## wurtzite ZnO in P63mc, vacancy of Zn, net spin 2 μB at charge 0 and 1 μB at charge -1
DFT-r2SCAN results
remark: such barriers missed their lab check, and real ones can be far lower
electron capture barrier from Marcus theory (initial charge state 0): 0.70 eV
classical hole capture barrier at charge -1 from the configuration coordinate diagram: 0.00 eV
nonradiative hole capture barrier in the Marcus approximation, charge state -1 before capture: 0.00 eV

## CsCl-type RhZn, single-crystalline, specularity parameter p = 0, average over crystal orientations
r²SCAN+SOC + a Boltzmann size-effect model results
remark: not checked against measurements; its bulk resistivity comes from a calculation that missed its lab check
resistivity of a 5 nm wide square wire at 295 K: 19.3 μΩ·cm
resistivity of a 10 nm wide square wire at 295 K: 12.2 μΩ·cm
resistivity of a 20 nm wide square wire at 295 K: 8.54 μΩ·cm
resistivity of a 50 nm wide square wire at 295 K: 6.36 μΩ·cm

## gaseous GeH3(OiPr), name: isopropoxygermane
ωB97X-D3(BJ) results
θ_max(H–Ge–O): 111 deg

## thermal ALD of CuAl2 on Al-terminated θ-CuAl2(001) from [Cu(Me-amd)]2, then Al(CH3)2Cl, then H2, doses: 10 Pa for 2 s then 100 Pa for 10 s then 100 Pa for 10 s, with 5 s purges, Me-amd: N,N'-dimethylacetamidinate
a mean-field microkinetic model on optB88-vdW//rev-vdW-DF2 (worse than guessing on published processes) results
remark: this model missed its lab check; growth from the precursor alone may be false; the precursor already loosens a ligand as it lands; the model has no sink for the precursor's carbon, so any that stays limits growth; saturation is unsure, as dense layers rebuild the surface; no growth of CuAl2, with solid AlN favoured; that may be false, as this functional puts deposition too far uphill; not yet steady
net Al atom uptake per ALD cycle at 100 °C: 0.00 atoms/nm²
net Cu atom uptake per ALD cycle at 100 °C: 0.00 atoms/nm²

## low-density a-InGaZnO4 (ρ = 4.75 g/cm³), Ga atom (neighbours O at 1.79, 1.83 and 1.88 Å; H at 1.57 Å; nearest metal Ga at 3.00 Å; 1.57 Å from the defect) at interstitial H (charge -1; as H on metal; nearest metals Ga at 1.6 Å, In at 2.3 Å, Zn at 2.7 Å, Ga at 3.0 Å and Ga at 3.0 Å)
HSE06 on r²SCAN geometries results
remark: such values missed their lab check; a learned potential made the glass; usually not the lowest form at this charge; includes a lasting rearrangement of the glass
⁷¹Ga quadrupolar coupling constant C_Q: 22.4 MHz
electric-field-gradient (EFG) asymmetry η: 0.81

## F-43m InAs host with silicon incorporated at 3.12% of the arsenic lattice positions (5.6×10²⁰ cm⁻³), ordered neutral dopants, r2SCAN+rVV10 lattice parameters of the pristine host, spin-orbit coupling neglected
TASK on r²SCAN geometries results
remark: the same calculation in HSE06 missed its lab check
increase in the optical absorption threshold energy: 0.361 eV
free-hole optical mass m_opt: 0.457 m_e
ħω_p: 1.29 eV

## dissociation step *CNC(CH3)NCO → *CH3C(N)NC + *CO on the (111) facet of Ir
optB88-vdW//rev-vdW-DF2 results
remark: not checked against measurements
surface reaction energy ΔE, each adsorbate in its own cell: -0.33 eV

## amorphous TiO2 with 4.1 OH per nm², reaction [C5H5N]H* + Ru(EtCp)2 → [C5H5N]Ru(EtCp)* + EtCpH (Ru(EtCp)2 = bis(ethylcyclopentadienyl)ruthenium) at a full inhibitor layer of pyridine (bound by pyridine + H* → C5H6N*; 1.4 per nm²), 1.46 nm² cell, gas at 10 Pa
transition-state theory on HSE06-D3(BJ)//r²SCAN+rVV10 results
remark: not checked against measurements; one patch of a glass that a learned potential made; the reference layer relaxed to a lower form; with estimated vibrations
log10 of the rate constant from the adsorbed state in s⁻¹ at 250 °C: -15.1

## 4H-silicon carbide, interstitial Co (Co(i)), 4H polytype, charge 0, spin 1/2, about Cs symmetry, nucleus: Si with 4 C at 1.86 to 1.98 Å and 1 Co at 2.24 Å, 2.24 Å from the atom with the most spin
DD-PBE0 on HSE06 geometries results
remark: this charge is never the stable one; the isotropic part lacks core polarization
²⁹Si isotropic hyperfine coupling constant: 10.9 MHz
²⁹Si anisotropic hyperfine parameter b (with A∥ = a + 2b): -0.13 MHz

## polar orthorhombic (Pca21) Hf0.5Zr0.5O2 with Co on 6.25% of the cation sites and compensating vacancies on 3.12% of the O sites, stress-free, one quasi-random Hf15Zr15Co2O62 cell, uniform polarization reversal with oxygen crossing the cation planes, through Pbcm
r²SCAN+rVV10 results
volume per cation site at the transition state: 32.82 Å3
computed bandgap (at the transition state): 1.55 eV

## ferroelectric Pca2_1 Hf0.5Zr0.5O2(001) film sandwiched between W(110) electrodes under short-circuit conditions, 8 cation planes thick, ordered alloy, bcc W strained to fit the film, abrupt single-domain model, polarization counted from cubic fluorite, with Ti in place of all the outermost cations at its top interface, polarized toward the top interface
RPBE on r²SCAN+rVV10 geometries results
remark: not checked against measurements
electric field across the film thickness (negative when opposing the polarisation): 1.5 MV/cm

## amorphous SiO2 with 4.1 OH per nm², reaction Mo(CO)6 → Mo(CO)5* + CO at a full inhibitor layer of butylphosphonic acid (bound by BuPO3H2 + OH* → PC4H10O3* + H2O; 3.4 per nm²), less one molecule per cell,, 1.45 nm² cell, gas at 10 Pa
transition-state theory on rev-vdW-DF2//r²SCAN+rVV10 results
remark: not checked against measurements; from a constrained structure, not a true saddle; one patch of a glass that a learned potential made; the slab has a lower form; with estimated vibrations
base-10 logarithm of the per-site net rate in s⁻¹ at 150 °C, assuming no competing reactions: -22.1
base-10 logarithm of the per-site net rate in s⁻¹ at 250 °C, assuming no competing reactions: -17.9
base-10 logarithm of the per-site net rate in s⁻¹ at 350 °C, assuming no competing reactions: -15.1

## trigonal tantalum hemicarbide (Ta2C) in P-3m1, interstitial H (H(i)), in equilibrium with H2 at 1 bar, compound phases excluded
DFT-r2SCAN results
remark: not checked against measurements
log10 of the hydrogen solubility (atoms per host atom) at 400 °C: -2.4
log10 of the hydrogen solubility (atoms per host atom) at 800 °C: -2.8

## gaseous In(OH)2, name: dihydroxoindium
binary-encounter-Bethe (BEB) theory on Hartree-Fock orbitals with an ωB97M-V threshold results
remark: not checked against measurements
total cross section for ionization by electron impact at 70 eV: 7.31 Å²
total cross section for ionization by electron impact at 100 eV: 7.46 Å²
total cross section for ionization by electron impact at 200 eV: 6.47 Å²
total cross section for ionization by electron impact at 500 eV: 4.14 Å²
total cross section for ionization by electron impact at 1000 eV: 2.61 Å²

## 1:1 complex formation in water (VO(OH)3 + C3H4O4 ⇄ VO(C3H2O4)(OH)(H2O)2), ligand, in any protonation state: malonate
r²SCAN-D4/SMD//B3LYP-D4 with no outer waters results
remark: not checked against measurements, and ωB97M-V/SMD's mean absolute error on binding constants is 8.1 log units
log K at 25 °C: -3.0

## tmeda adsorbed on Co(0001), tmeda: tetramethylethylenediamine
detailed balance with unit sticking on optB88-vdW//rev-vdW-DF2 results
remark: the same calculation in rev-vdW-DF2 missed its lab check on binding energies
log10(k_des/s⁻¹) at 200 °C: 3.0
log10(k_des/s⁻¹) at 300 °C: 5.7
log10(k_des/s⁻¹) at 400 °C: 7.7